- RbNaAu2Se2 (Amm2): r2SCAN+rVV10 mean Bader charge (Rb) 0.80 e, mean Bader charge (Na) 0.87 e, mean Bader charge (Au) -0.17 e, mean Bader charge (Se) -0.66 e